compound & symmetry & system & method & remark & result \\
\hline
LaCeInGe2 & Cmmm, No. 65 & - & DFT (LDA) & doubtful: it includes the strain energy of another functional's geometry & formation energy from the elements -0.70 eV atom⁻¹ \\
Ba4Cu3O6Se & Im-3m & neutral Se-on-Cu antisite, 28-atom cell, from the pure elements & AM05 & doubtful: it includes the strain energy of another functional's geometry & energy of formation 0.36 eV \\
HfZrTiS6 & Cm, No. 8 & - & optB88-vdW & doubtful: it includes the strain energy of another functional's geometry & formation energy from the elements -1.73 eV atom⁻¹ \\
RbMnO4(0 0 1) surface & Pnma, No. 62 & thickness t = 3.8 Å & optPBE-vdW & - & IP 7.48 eV \\
Heusler ScNi2Ga(1 1 0) surface & - & thickness t = 8.4 Å & DFT (r2SCAN) & - & mean NN distance 2.496 Å; film thickness (nucleus to nucleus) 6.779 Å; min. internuclear distance 2.469 Å \\
Ti5FeN6(0 1 0) surface & C2/m, No. 12 & thickness t = 13.4 Å & DFT (r2SCAN) & not the ground state & E_vac − EF 3.25 eV \\
Co9B2Ge4 & I-42m, No. 121 & point defect Co_i^{×}, vs. pure elements, 30 atoms/cell & DFT (r2SCAN) & - & energy of formation 1.00 eV \\
ZrBi(0 0 1) surface & P2_13, No. 198 & thickness t = 11.5 Å & DFT (LDA) & - & calculated VBM–CBM gap 0.00 eV \\